Simulation summary

- VCoSi (F4̄3m): DFT (PBE) hole conductivity effective mass (directional harmonic mean) 0.718 m0, isotropic shear modulus μ (Hill approximation) 105.4 GPa, Young's modulus (Voigt–Reuss–Hill average) 267.3 GPa, C11 319.8 GPa, C12 128.8 GPa
- Ti₃CN (R3̄): PET-OMat-S (machine-learned potential) min. optical phonon freq. at Γ (imag. as negative) 204.7 cm⁻¹